DFT results

We ran r2SCAN + SOC on mobile holes (h⁺) in arsenopyrite-type RuSbS (remark: The undoped crystal's own electrons and holes change the coefficient by 10 μV/K or more up to 10¹⁹ per cm³ at 900 K, and the second set's often at heavier doping and lower temperature too. Those values hang on the gap, and on giving electrons and holes the same relaxation time. r2SCAN usually makes a gap too narrow. HSE06 gives these bands a gap of 1.49 eV) and found that its Seebeck coefficient at 900 K and a carrier concentration of 1e+18 cm⁻³ is 378 μV/K, its Seebeck coefficient at 900 K and a carrier concentration of 1e+19 cm⁻³ is 591 μV/K, its Seebeck coefficient at 900 K and a carrier concentration of 1e+20 cm⁻³ is 407 μV/K and its Seebeck coefficient at 900 K and a carrier concentration of 1e+21 cm⁻³ is 213 μV/K.
When mobile holes (h⁺) in triclinic SrSe2O5 (strontium diselenite) (P-1) is calculated with HSE06 + SOC (remark: The holes are so heavy that they may hop rather than move in bands, which the calculation assumes), the Seebeck coefficient at 900 K and a carrier concentration of 1e+18 cm⁻³ is 777 μV/K, the Seebeck coefficient at 900 K and a carrier concentration of 1e+19 cm⁻³ is 579 μV/K, the Seebeck coefficient at 900 K and a carrier concentration of 1e+20 cm⁻³ is 381 μV/K and the Seebeck coefficient at 900 K and a carrier concentration of 1e+21 cm⁻³ is 185 μV/K.
We ran HSE06 + SOC on holes in BaGe2P2 (P42mc) and found that its Seebeck coefficient at 900 K and a carrier concentration of 1e+18 cm⁻³ is 533 μV/K, its Seebeck coefficient at 900 K and a carrier concentration of 1e+19 cm⁻³ is 340 μV/K, its Seebeck coefficient at 900 K and a carrier concentration of 1e+20 cm⁻³ is 177 μV/K and its Seebeck coefficient at 900 K and a carrier concentration of 1e+21 cm⁻³ is 98 μV/K.
When mobile holes (h⁺) in monoclinic SnO(SO4) (C2/c) is calculated with HSE06 + SOC (remark: The holes are so heavy that they may hop rather than move in bands, which the calculation assumes), the Seebeck coefficient at 900 K and a carrier concentration of 1e+18 cm⁻³ is 835 μV/K, the Seebeck coefficient at 900 K and a carrier concentration of 1e+19 cm⁻³ is 636 μV/K, the Seebeck coefficient at 900 K and a carrier concentration of 1e+20 cm⁻³ is 438 μV/K and the Seebeck coefficient at 900 K and a carrier concentration of 1e+21 cm⁻³ is 237 μV/K.
We ran HSE06 + SOC on mobile holes (h⁺) in orthorhombic Ca3PbH2 (calcium lead hydride) (Cmcm) and found that its Seebeck coefficient at 900 K and a carrier concentration of 1e+18 cm⁻³ is -107 μV/K, its Seebeck coefficient at 900 K and a carrier concentration of 1e+19 cm⁻³ is 1 μV/K, its Seebeck coefficient at 900 K and a carrier concentration of 1e+20 cm⁻³ is 204 μV/K and its Seebeck coefficient at 900 K and a carrier concentration of 1e+21 cm⁻³ is 112 μV/K.
When conduction electrons in tetragonal RhTaO4 (rhodium tantalum oxide) (I41md) is calculated with r2SCAN + SOC (remark: The undoped crystal's own electrons and holes change the coefficient by 10 μV/K or more up to 10¹⁸ per cm³ at 900 K, and the second set's often at heavier doping and lower temperature too. Those values hang on the gap, and on giving electrons and holes the same relaxation time. r2SCAN usually makes a gap too narrow. HSE06 gives these bands a gap of 2.72 eV), the Seebeck coefficient at 900 K and a carrier concentration of 1e+18 cm⁻³ is -688 μV/K, the Seebeck coefficient at 900 K and a carrier concentration of 1e+19 cm⁻³ is -591 μV/K, the Seebeck coefficient at 900 K and a carrier concentration of 1e+20 cm⁻³ is -394 μV/K and the Seebeck coefficient at 900 K and a carrier concentration of 1e+21 cm⁻³ is -201 μV/K.
When conduction electrons in Ruddlesden-Popper Ba2ZrO4 (I4/mmm) is calculated with HSE06 + SOC, the Seebeck coefficient at 900 K and a carrier concentration of 1e+18 cm⁻³ is -620 μV/K, the Seebeck coefficient at 900 K and a carrier concentration of 1e+19 cm⁻³ is -421 μV/K, the Seebeck coefficient at 900 K and a carrier concentration of 1e+20 cm⁻³ is -225 μV/K and the Seebeck coefficient at 900 K and a carrier concentration of 1e+21 cm⁻³ is -78 μV/K.
When electrons in Ba2SrMoO6 (I4/m) is calculated with HSE06 + SOC, the Seebeck coefficient at 900 K and a carrier concentration of 1e+18 cm⁻³ is -722 μV/K, the Seebeck coefficient at 900 K and a carrier concentration of 1e+19 cm⁻³ is -524 μV/K, the Seebeck coefficient at 900 K and a carrier concentration of 1e+20 cm⁻³ is -328 μV/K and the Seebeck coefficient at 900 K and a carrier concentration of 1e+21 cm⁻³ is -148 μV/K.